Simulation summary

initially bare Si(100), with buckled dimers (p(2×2)), after adsorbing 6.8 S per nm², removal of one surface atom as SiS(g), 1.18 nm² cell by RPBE//r2SCAN+rVV10 (remark: not checked against measurements; a rebuilt layer, which a real surface needn't reach; an upper bound) → removal energy at the easiest site found, with any ligands taken from the surface 3.24 eV